According to DFT-r2SCAN, NdRh4Ga4 (P4/nmm) has a density of 9.53 g/cm³, an energy above competing phases of -19 meV/atom and a states at Fermi level of 0.31 per eV per atom. According to DFT-HSE06, the thallium niobium oxide TlNbO₄ (P2/c) has a theoretical least direct gap of 3.68 eV.